HISS run on Ni5Ru(010) slab (Pmmn, no. 59), film 7.5 angstroms in thickness finished: net magnetic moment μ = 1.07 Bohr magnetons per atom